At the optB88-vdW level, a Si-for-Sb substitution (site 5 of 5) in rhombohedral ordered In0.25Al0.75As0.375Sb0.625 in R3m, no. 160 (on 1 of 15 sublattice sites) shows a theoretical electronic gap between occupied and empty levels of 0.000 eV. At the GGA-PBEsol level, a neutral In monovacancy in tetragonal Ba3InSe4Cl in I4/mcm, no. 140 (36-atom supercell) shows a theoretical electronic gap between occupied and empty levels of 0.392 eV. At the GGA-PBEsol level, a Sb-for-Ni substitution (6-fold site) in hexagonal Ni2Mo3O8 in P6_3mc, no. 186 (on 1 of 4 sublattice sites) (remark: doubtful: the cells may differ in a second way, such as a distortion that only some of them made, so their differences needn't come from the stated change) shows a theoretical electronic gap between occupied and empty levels of 0.000 eV. At the r2SCAN+D4 level, an O-for-N substitution (site 6 of 6) in monoclinic In5GaN6 in Cm, no. 8 (5.56% O doping) shows a theoretical electronic gap between occupied and empty levels of 0.000 eV. According to WC, Bi substituting for Te in Pb6S5Te in P2/m (1 in 4) has a theoretical electronic gap between occupied and empty levels of 0.000 eV. According to HSE, a Ru-for-In substitution (next to 4 P) in orthorhombic In4NP3 in Amm2, no. 38 (on 1 of 16 sublattice sites) has a theoretical electronic gap between occupied and empty levels of 0.000 eV. At the HSE level, Co substituting for Ga in wurtzite GaN in P63mc (1 in 18) shows a theoretical electronic gap between occupied and empty levels of 1.388 eV, a total spin moment per cell of 4 Bohr magnetons and a largest on-site spin moment of 2.951 Bohr magnetons. At the rev-vdW-DF2 level, an As-for-Si substitution (site 9 of 10) in trigonal SnGeSi10 in P3m1, no. 156 (on 1 of 40 sublattice sites) shows a theoretical electronic gap between occupied and empty levels of 0.000 eV.